Simulation summary

- wurtzite gallium nitride (space group P6_3mc), fluorine–cadmium defect pair (F_i–Cd_Ga), charge -1, spin 1/2, about C1 symmetry, nucleus: Cd with 4 N at 2.15 to 2.52 Å and 1 F at 2.37 Å, part of the defect, 2.52 Å from the atom with the most spin: HSE (remark: the isotropic part lacks core polarization) ¹¹¹Cd isotropic hyperfine coupling constant 198 MHz, axial part (A∥ − a_iso)/2 of the cadmium-111 hyperfine interaction -21.9 MHz
- amorphous Ga-Zn oxide (Ga:Zn = 1:1), O atom (bonded to 1 Ga and 2 Zn; 3.55 Å from the defect) at an O vacancy (charge +2; the missing O was bonded to 2 Ga and 1 Zn; nearest metals Ga at 2.0 Å, Ga at 2.1 Å, Zn at 2.5 Å, Ga at 3.3 Å and Ga at 3.4 Å): LAK on r²SCAN geometries (remark: such values missed their lab check; a learned potential made the glass) ¹⁷O NMR quadrupolar coupling parameter C_Q 4.83 MHz
- fluorinated (-111)-oriented slab of monoclinic HfO2 with 18.3 × 10¹⁴ fluorine atoms per cm², ligand transfer F* + SiFCl3 → Cl* + SiF2Cl2, which hands Cl to a top Hf atom (originally bonded to 5 F and 3 O), 1.31 nm^2 surface supercell: ωB97M-V//r²SCAN+rVV10 (remark: r2SCAN+rVV10 missed its lab check on barriers; the barrier may be largely the molecule's release from another site; the starting site has a lower form; the surface is metastable, as it has a lower form) reaction barrier with respect to the adsorbed reactant 1.13 eV, transition-state energy vs. reactants at infinite separation 0.50 eV, reverse barrier from the adsorbed products 0.72 eV
- α-alumina (space group R-3c), vacancy–hafnium defect pair (VAl–HfAl), charge 0, spin 1, about C1 symmetry, nucleus: Al with 6 O at 1.82 to 1.98 Å, 1.93 Å from the atom with the most spin, mean of 2 alike: DD-PBE0 on HSE06 geometries (remark: the isotropic part lacks core polarization) isotropic component of the aluminum-27 hyperfine interaction -12.2 MHz, b(²⁷Al) = (A∥ − A_iso)/2 0.67 MHz
- PH3 adsorbed on fluorinated rutile GeO2(110), with 5.6 terminal F and 5.6 bridging F per nm², coverage 0.93 per nm², intact: r²SCAN+rVV10 net QTAIM charge of the adsorbate 0.09 e, vacuum energy level shift on adsorption -0.42 eV
- Al7BN8 (space group Cm), scandium atom occupying an aluminum lattice site (ScAl), ordered compound, not a random alloy, Wyckoff site 4b, 4 × N at d_avg = 1.90 Å: r²SCAN with HSE06 band edges (remark: a further charge may be stable) most positive thermodynamically stable charge state 2 e
- amorphous indium zinc oxide with an atomic In:Zn ratio of 1:5, O atom (bonded to 2 In and 2 Zn; 3.73 Å from the defect) at interstitial H (charge -1; as a hydroxyl; nearest metals Zn at 2.5 Å, Zn at 2.5 Å, Zn at 2.6 Å, Zn at 2.7 Å and In at 2.9 Å): r²SCAN (remark: such values missed their lab check; a learned potential made the glass; it may ionize in a larger cell; metals trap two of the electrons, and in HSE06 such forms are almost never as stable as charge +1; includes a lasting rearrangement of the glass) ¹⁷O NMR quadrupolar coupling parameter C_Q 2.12 MHz, electric field gradient asymmetry parameter 0.37
- beta-gallium oxide (space group C2/m), tellurium atom occupying an oxygen lattice site (TeO), charge +2, on the O site with 3 Ga at 1.84 to 1.94 Å, atom: O with 2 Ga at 1.93 to 2.08 Å and 1 Te at 2.04 Å, 2.0 Å from the defect: r²SCAN ground-state Bader charge of O -1.20 e, change in O Bader charge relative to the perfect crystal 0.10 e
- gas-phase addition MoO2(C5H7O2)2 + HCHO → Mo(HCOO)(C5H7O2)2(OH), acac: acetylacetonate: PBE0-D3(BJ)//ωB97X-D3(BJ) (remark: not checked against measurements) ΔHTS (T = 298 K, triplet, step 1/2, rel. to separated reactants) 206.7 kJ/mol
- OH-terminated α-cristobalite SiO2(101) with 4.9 OH nm⁻² as single silanols, reaction O-H* + SnMe(NMe2)3 → O-SnMe(NMe2)2* + HNMe2 (first ligand exchange), slab area 1.63 nm² per cell: HSE06-D3(BJ)//r²SCAN+rVV10 with a ωB97M-V cluster correction (remark: not checked against measurements) initial-state adsorption energy ΔE_ads (negative if energetically favourable) -1.42 eV, reaction energy with reactants and products at infinite separation -1.47 eV, ΔE (separated reactants → adsorbed products, before desorption) -1.96 eV, desorption energy E_des of the gaseous product 0.49 eV
- one adsorbed cobalt atom on a dimerized Si(100)-(2×1) surface whose dimer atoms each carry a single hydrogen atom: transition-state theory on rev-vdW-DF2 with r²SCAN+rVV10's prefactor (remark: the same calculation in r2SCAN+rVV10 missed its lab check on barriers; it lies within the top layers, so is no ordinary adatom; the saddle lies beneath the surface) per-path rate constant for hopping in the lowest-barrier direction at 25 °C 5.8e-05 s⁻¹, per-path rate constant for hopping in the lowest-barrier direction at 100 °C 0.16 s⁻¹, per-path rate constant for hopping in the lowest-barrier direction at 250 °C 1300 s⁻¹, per-path rate constant for hopping in the lowest-barrier direction at 400 °C 190000 s⁻¹
- H loss from adsorbed SiH3N(CH3)2 to give SiH2N(CH3)2* and H* on the Ni/Si termination of NiSi(111) after preadsorption of 3.5 N(CH3)2/nm², cell cross-section 1.16 nm^2: optB88-vdW//rev-vdW-DF2 (remark: the same calculation in rev-vdW-DF2 missed its lab check on clean surfaces' barriers; the barrier may be far too high, as the path may not begin at the reactant's lowest pose; getting through the layer probably has a higher barrier; it binds differently on the clean surface; the clean surface's value is doubtful) ΔETS relative to the clean surface (gas-phase reference for both) 1.34 eV
- cubic Al1 Ir1 (space group Pm-3m), random distribution of Cl on the Ir sublattice, 6.1 per 100 lattice sites, or 12% of the Ir sites: GGA-PBEsol (remark: many defects may have changed form on relaxing; not fully relaxed) DOS at EF 0.20 states/(eV atom)
- Mo(110)-supported Mg6 cluster, lowest-energy non-flat-lying structure: r²SCAN+rVV10 minimum Mg-Mg interatomic distance in the cluster 2.92 Å, distance to the nearest surface Mo atom 2.80 Å, cluster net charge from Bader analysis 5.06 e, sum of the Hirshfeld spin moments of the cluster atoms 0.0 Bohr magnetons, binding energy of the cluster to the surface, relative to the free cluster in the same frozen geometry (positive if bound) 10.64 eV
- one F atom on free-standing monolayer 1H-MoS2 with two S vacancies, one in each face and as close as they can be: RPBE-D3(0) on r²SCAN+rVV10 geometries (remark: barely checked against measurements) BE at the most stable site (vs. gas-phase atom, positive if bound) 4.12 eV, E(adsorbed) − E(sheet) − ½E(F2), deepest site -3.14 eV, energy of the deepest site relative to adsorption on the pristine sheet -2.68 eV
- amorphous indium gallium oxide with an atomic In:Ga ratio of 1:2, O atom (bonded to 1 In and 2 Ga; 2.68 Å from the defect) at an O vacancy holding one H (charge +1; as H on metal; the missing O was bonded to 1 In and 2 Ga; nearest metals Ga at 1.7 Å, In at 2.0 Å, Ga at 2.6 Å, Ga at 3.3 Å and In at 3.4 Å): r²SCAN (remark: not checked against measurements; a learned potential made the glass; without the cell's charged background, about 0.2 eV higher per unit of positive charge; with the core hole its sign may differ) initial-state contribution to the O 1s binding energy shift from the average over O atoms in the defect-free film -0.05 eV, initial-state O 1s core-level binding energy shift relative to the same atom in the defect-free structure 0.02 eV
- gaseous VCl3(NEt2), name: trichloro(diethylamido)vanadium: ωB97M-V//ωB97X-D3(BJ) (remark: not checked against measurements) electron affinity (vertical) 2.51 eV, adiabatic electron affinity 3.09 eV
- OsAl (space group Pm-3m), neutral osmium vacancy (VOs), rich limits from the elemental reference phases or the onset of spontaneous vacancy formation, neglecting secondary compound phases: r²SCAN (remark: not checked against measurements) defect formation energy (Os-rich) 1.46 eV, defect formation energy (Al-rich) 0.57 eV
- amorphous indium gallium oxide with an atomic In:Ga ratio of 2:1, In atom (bonded to 5 O; 3.70 Å from the defect) at an O vacancy (charge +2; the missing O was bonded to 2 In and 2 Ga; nearest metals Ga at 2.3 Å, Ga at 2.3 Å, In at 2.4 Å, In at 2.4 Å and In at 3.6 Å): r²SCAN (remark: such values missed their lab check, which had only other elements; a learned potential made the glass; the sign means little, as η is near 1) ¹¹⁵In NQCC (C_Q) -270 MHz, electric field gradient asymmetry parameter 0.92
- Ga–N bond cleavage in Ga(OH)2(H2O)-NHGa(OH)2(H2O) (a cluster model of GaN) by H2PO4⁻ in aqueous solution, plus 3 explicit H2O, etchant conc. 1 M, route beginning with attachment of the incoming group to the metal: ωB97M-V/SMD//B3LYP-D4 (remark: this method missed its lab check; includes the metal's uptake of water; the metal may hold too few waters; forms with a further bridge, which can be much lower, were left out) Eel(TS1, Ga-O formation) − Eel(separated reactants) -85.8 kJ/mol
- trinickel aluminide (space group Pm-3m), randomly distributed Al_Ni substitutional defects, 2.9 per 100 lattice sites, i.e. 4% of the Ni sublattice, ferromagnetic initialization: LDA on PBEsol geometries (remark: any ferromagnetism of this host is weak, and may not be real) DOS at EF 1.0 states/(eV atom)
- hydroxylated anatase TiO2(001) surface with a terminal OH density of 4.7 nm⁻², reaction O-TiI3* + H2O → O-TiI2(OH)* + HI (co-reactant's ligand exchange; following O-H* + TiI4 → O-TiI3* + HI; the grafted Ti is bonded to one O and one OH of the surface), periodic surface cell, 1.28 nm²: HSE06-D3(BJ)//r²SCAN+rVV10 (remark: not checked against measurements) binding energy before reaction (negative if bound) -0.95 eV, energy of the separated products relative to the separated reactants 0.11 eV, energy of the separated products relative to the separated reactants, at the best site found -0.09 eV, reaction energy ΔE, separated reactants → adsorbed products (before desorption) 0.01 eV, E_des of the gaseous product 0.10 eV
- one adsorbed Pd atom on an Pt(100) substrate: r²SCAN+rVV10 (remark: this method missed its lab check on metal adatoms) E_ads (vs. isolated atom, negative = bound) -4.390 eV
- diamond (carbon), tin–beryllium defect pair (SnC–BeC), global-minimum configuration found for each charge state: DD-r²SCAN lowest eigenvalue of the elastic dipole tensor in charge state 0 (positive for lattice expansion) 23.5 eV, P2 (q = 0), elastic dipole tensor eigenvalue with P1 ≤ P2 ≤ P3 (positive for expansion) 58.0 eV, largest principal value of the elastic dipole tensor in charge state 0 (positive for lattice expansion) 58.0 eV
- amorphous indium zinc oxide with an atomic In:Zn ratio of 1:1, O atom (bonded to 4 In; 2.93 Å from the defect) at interstitial H (charge -1; as H on metal; nearest metals In at 1.8 Å, In at 2.7 Å, Zn at 2.9 Å, In at 2.9 Å and Zn at 3.5 Å): r²SCAN (remark: not checked against measurements; a learned potential made the glass; the structure isn't a minimum in HSE06; usually not the lowest form at this charge; without the cell's charged background, about 0.2 eV higher per unit of positive charge; with the core hole its sign may differ) initial-state contribution to the O 1s binding energy shift from the average over O atoms in the defect-free film -0.19 eV, initial-state O 1s core-level binding energy shift relative to the same atom in the defect-free structure -0.32 eV
- Ni2Al3 (space group P-3m1), D513 structure, in tension along [2-1-10], other stresses relaxed: r²SCAN length of the most stretched Ni–Al bond at 12.5% tensile strain 2.706 Å, length of the most stretched Ni–Al bond at 15% tensile strain 2.749 Å
- diffusion of the pair of substitutional Si and a vacancy on Rh sites along the Σ3 (112)[1-10] symmetric tilt grain boundary in CsCl-type RhAl: r²SCAN (remark: not checked against measurements; the defect's lowest form includes an antisite, and might come apart; a path might leave an antisite behind) migration barrier along [1-10] 3.65 eV, migration barrier along [11-1] 3.90 eV, excess migration barrier over bulk for the easiest direction 0.11 eV, migration barrier in the easiest direction minus the bulk's, plus the segregation energy -1.66 eV
- scission of surface-bound CHC into surface-bound CH and a carbon adatom on Ir(100): RPBE//rev-vdW-DF2 activation energy from the adsorbed reactant 1.35 eV
- amorphous In-Ga-Zn oxide (In:Ga:Zn = 2:1:1), 12 O atoms (those within 4 Å of the defect) at an O vacancy (charge +2; the missing O was bonded to 3 In and 1 Zn; nearest metals In at 2.2 Å, In at 2.4 Å, In at 2.4 Å, Zn at 2.9 Å and Ga at 3.5 Å): r²SCAN (remark: not checked against measurements; a learned potential made the glass; includes a lasting rearrangement of the glass; without the cell's charged background, about 0.2 eV higher per unit of positive charge) mean O 1s binding energy shift in the initial-state approximation, relative to the same atoms without the defect 0.23 eV
- the reaction Ru(cyclo[C(CHCH3)CHCHCHCH])(EtCp)* → Ru(EtCp)* + cyclo[C(CHCH3)CHCHCHCH]* on Ru(10-11): harmonic transition-state theory on RPBE//rev-vdW-DF2 (remark: an adsorbate's ring lies on the surface, and has nearly left its metal; close to its periodic image, so may depend on the cell's size; no saddle, and the path may rise further) log10 kf(200 °C) in s⁻¹ 1.7, log10 kf(300 °C) in s⁻¹ 3.8, log10 kf(400 °C) in s⁻¹ 5.3
- a-InGaZnO (In:Ga:Zn = 1:3:2), O atom (bonded to 1 In, 1 Ga and 2 Zn at 1.95 to 2.13 Å), defect-free quenched configuration #8: HSE06 on r²SCAN geometries (remark: such values missed their lab check; a learned potential made the glass) ¹⁷O NMR quadrupolar coupling parameter C_Q 2.62 MHz
- gaseous GeMe3(OAc), name: (acetato)trimethylgermane: binary-encounter-Bethe (BEB) theory on G0W0 levels//ωB97X-D3(BJ) (remark: not checked against measurements) Maxwellian electron-impact ionization rate coefficient at Te = 2 eV 3.3e-16 m³/s, Maxwellian electron-impact ionization rate coefficient at Te = 3 eV 3.2e-15 m³/s, Maxwellian electron-impact ionization rate coefficient at Te = 5 eV 2.4e-14 m³/s, Maxwellian electron-impact ionization rate coefficient at Te = 10 eV 1.3e-13 m³/s